With optPBE-vdW, we obtain for 3R-MoS2 (R3m) (at 2 GPa) a lowest optical-branch frequency at the BZ center (negative for an imaginary mode) of 278.2 cm-1.
Calculations on Cd3AsClI2 (Pm, #6) (constrained to the Cd3SbClI2 lattice) with EV93 yield a calculated min. direct gap of 1.221 eV.
Calculations on ZrIrCu (Cmcm, #63) (at 5 GPa) with r²SCAN+D3(BJ)-ATM+SOC yield a D(E) averaged from about 0.2 eV below to about 0.2 eV above EF of 0.533 states/eV per atom.
Calculations on HfNi3 (Pm-3m) (on the lattice of HfIr3) with SOGGA (remark: without LO-TO splitting) yield an ω_max(Γ) of 153 cm-1.
With r²SCAN, we obtain for Sc6Co3InGa2 (Cmmm, #65) a D(E) averaged from about 0.4 eV below to about 0.4 eV above EF of 0.429 states/eV per atom, an electron spin polarization in an energy window around EF of 15.38 % and a largest single-site spin moment (m_max) of 1.544 μB.
With PET-OMat-S (machine-learned potential), we obtain for TaRhNi (P63/mmc, #194) an atomic volume of 14.1 Å3/atom.
With PET-OMAD-S (machine-learned potential), we obtain for Mg2Cd4SeS3Te2 (P1, #1) an E_f of -0.72 eV per atom.
With HSE06, we obtain for Rb2MgCdF6 (Fm-3m, #225) a calculated bandgap of 7.14 eV.